Computed values

[RPBE at r2SCAN's lattice] Si, F_i–Sn_Si, charge -1, C3v symmetry: F-Si bond distance at the defect in the 64-site cell with one k-point = 1.864 Å